Computed values

| crystal | space group | system | method | remark | result |
|---|---|---|---|---|---|
| Zr2TiGeO8 | P2, #3 | - | SOGGA | - | computed max. energy gap near EF 3.013 eV; computed ε(lowest unoccupied) − ε(highest occupied) 3.013 eV |
| Y2Pd6P3 | P31m | Ta substituting for Y, 1 in 6 | HSE | doubtful: it includes the strain energy of another functional's geometry | ΔE_sub 3.49 eV |
| WMoSe2Te2 | Pmm2, #25 | Sb replacing Te (next to 3 W), 1-in-8 replacement | PET-OMAD-S+D3(BJ) (machine-learned potential) | - | ΔE_sub 0.65 eV |
| BaGeAsP | I2_12_12_1, #24 | - | r²SCAN | doubtful | me* 0.34 mₑ |
| NaLi3B4C4 | P-6m2 | - | HSE | - | mean atomic volume 8.2 Å³/atom |
| TiPdNi4 | F-43m | In substituting for Pd, 1 in 4 | HSE | - | ΔE_sub -0.48 eV |
| Ti2InN | P63/mmc | Sb substituting for Ti, 1 in 16 | GGA-PBEsol | - | near-Fermi-level density of states (DOS, window half-width ≈ 0.4 eV) 0.556 states/eV per atom |
| MgCdZn5O7 | R3m, #160 | neutral O vacancy (site 2 of 7), 42-atom host supercell | HSE | - | mean outward displacement of first-shell atoms from the defect site -0.142 Å; greatest distance moved by any host atom 0.241 Å |
| AlGaSi2O6 | P31m, #157 | - | LAK | - | me* 1.06 mₑ |
| VHf4TaC6 | P1 | neutral Hf vacancy (site 2 of 4), 36-atom cell | mBEEF | - | near-Fermi-level density of states (DOS, window half-width ≈ 0.4 eV) 0.239 states/eV per atom |
| SrCa5Zn6 | Cmmm, #65 | - | GGA-PBEsol | - | lowest zone-center optical phonon frequency (negative if imaginary) 43.38 cm^-1 |
| HfNiAuAl | P-3m1, #164 | (10-10)-oriented surface, 3.7 Å thick | HSE | - | computed electronic band gap 0.00 eV |
| Ba5SrSO5 | Cm, #8 | - | r²SCAN | - | computed electronic band gap 2.79 eV |
| TaMo5 | P-3m1, #164 | (10-10)-oriented surface, 7.7 Å thick | r2SCAN+D3(BJ)-ATM+SOC | doubtful: it includes the strain energy of another functional's geometry | γ_surf 3.54 J m-2 |
| Cu2ZnGeTe4 | I-42m | Sn substituting for Te, 1 in 16 | GGA-PBEsol | - | ΔE_sub 1.20 eV |
| MgCd2S2Se | Imm2, #44 | - | PBEsol+D3 | - | computed smallest valence-to-conduction band gap at the same k-point 1.283 eV |